{"formula": "CaY3CuAu3Si4", "sg": "C2/m, no. 12", "case": "neutral vacant Cu site", "xc": "r2SCAN", "change in total cell magnetization due to one vacancy [μB]": 0.00}
{"formula": "Zn4S3Cl2", "sg": "Pmn21, no. 31", "xc": "r2SCAN+rVV10", "mass density [g/cm3]": 3.79, "E_coh per atom [eV/atom]": 3.12}
{"formula": "Cs16Cd8OTe15", "sg": "Pmn21, no. 31", "xc": "r2SCAN+rVV10", "cell volume per atom [Å³ per atom]": 43}
{"formula": "Na2Sn3O7", "sg": "P-1", "case": "(001) surface, another cut", "xc": "r2SCAN", "remark": "may be polar", "E_surf [J/m2]": 0.8}